crystal, space group, system, method, volume [Å³ per atom]
RhPd3, C2/m, -, DFT-r2SCAN, 15
C₄H₈N₂O₂Se, P1̄, under biaxial strain of +1% in the (010) plane, r2SCAN+D3(BJ), 10